First-principles data

vacancy-ordered double perovskite K<sub>2</sub>SnBr<sub>6</sub> (space group Fm-3m)
functional: rev-vdW-DF2
magnetic moment: 0.00 μB per atom

Ba<sub>3</sub>Co<sub>3</sub>O<sub>8</sub> (space group C2/c)
functional: r²SCAN+U
magnetic moment: 0.50 μB per atom

Tl<sub>6</sub>MgI<sub>10</sub> (space group P-31c)
functional: r²SCAN+rVV10
E<sub>form</sub>: -0.75 eV per atom

Sm<sub>3</sub>AlC (space group Pm-3m)
functional: DFT (r2SCAN)
remark: 4f moments left out
magnetic moment: 0.00 μB per atom

K<sub>2</sub>P<sub>4</sub>S<sub>11</sub> (space group P1)
functional: r²SCAN+rVV10
density: 2.26 g/cm3
energy relative to competing phases: 15 meV per atom
cohesive energy: 3.46 eV per atom

Pd<sub>3</sub>Pb<sub>2</sub>S<sub>2</sub> (space group Cmmm)
functional: DFT-PBE
atomic volume: 22.2 Å³/atom

MoCoP (space group Pnma)
functional: DFT (r2SCAN)
E<sub>form</sub>: -0.56 eV per atom

CoH<sub>3</sub>TeO<sub>6</sub> (space group P6<sub>3</sub>)
functional: r²SCAN+rVV10
magnetic moment: 0.00 μB per atom

Sb2Te2S (space group P21/m)
functional: r²SCAN+rVV10
atomic volume: 31.8 Å³/atom

Sn<sub>2</sub>OI<sub>2</sub> (space group Ibam)
functional: hybrid DFT (HSE06)
theoretical energy band gap: 2.14 eV

ZrNi<sub>2</sub>P<sub>2</sub> (space group I4/mmm)
functional: DFT (r2SCAN)
magnetic moment: 0.00 μB per atom

NaMnVO<sub>4</sub> (space group Fdd2)
functional: r²SCAN+U
density: 3.62 g/cm3

Ta<sub>2</sub>RhIrSn<sub>2</sub> (space group P-4m2)
functional: r²SCAN+rVV10
theoretical energy band gap: 1.11 eV

Rh<sub>3</sub>Pt<sub>6</sub>B (space group P31m)
functional: DFT (r2SCAN)
atomic volume: 14.2 Å³/atom

CoSeS (space group P2<sub>1</sub>3)
functional: DFT (r2SCAN)
maximum local magnetic moment: 1.08 μ_B
volume magnetization μ<sub>0M</sub>: 0.25 T
abs(P(E<sub>F</sub>)): 100 %
min(E<sub>non</sub>-FM) − E<sub>FM</sub>: 86 meV per magnetic atom

Li2Fe4GeAs3 (space group P4mm)
functional: DFT (r2SCAN)
atomic volume: 18.9 Å³/atom